Computed values

LAK on r²SCAN geometries predicts that an In atom (bonded to 5 O; 2.49 Å from the defect) at an O vacancy (charge +2; the missing O was bonded to 3 In; nearest metals In at 2.3 Å, In at 2.5 Å, In at 2.7 Å, Ga at 3.2 Å and Ga at 3.6 Å) in underdense amorphous InGaZnO4 of density 4.75 g/cm³ (remark: such values missed their lab check, which had only other elements; a learned potential made the glass) has a quadrupole coupling C_Q of ¹¹⁵In of -222 MHz.